formula & space group & theory & bulk modulus [GPa] \\
\hline
Ca3LaAsSe3 & No. 217 & r2SCAN+rVV10 & 57 \\
Cs4Mn15S21 & C2/m & r²SCAN & 48 \\
rock-salt SnAs & Fm-3m & r2SCAN+rVV10 & 76 \\
YMoO3 & Pnma & r2SCAN+U & 186 \\
Ca2Sn3GeP4 & No. 12 & r²SCAN & 49 \\
HfTi4Ni15 & No. 194 & r²SCAN & 210 \\
BaRhIn & No. 14 & r2SCAN+rVV10 & 33 \\
TbCrSi & P-62m & r²SCAN & 89 \\
monoclinic copper germanium sulphide & No. 9 & r²SCAN & 82 \\
Ba2PbO4 (barium orthoplumbate) & No. 55 & PBEsol & 90 \\
Li2CdSiS4 & I-42m & r2SCAN+rVV10 & 31 \\
Ti15TeO32 & No. 1 & r²SCAN & 181 \\